First-principles data

Within DFT-HSE06, the (010) surface of Fr2Na3Br5 (C2/m) (7.0 Å film) is found to have an electron affinity of 1.80 eV. Within r²SCAN+D4, Zn3Se2Te(010) surface (Cc, no. 9) (t_film = 18.4 Å) is found to have an electron affinity of 3.66 eV. Within DFT-PBEsol, a 2D form of AsP5 (remark: doubtful) is found to have an electron affinity of 4.19 eV. The (010) surface of NaLiTe (Pnma) (4.6 Å film) was studied in DFT-PBEsol, where its electron affinity equals 2.26 eV.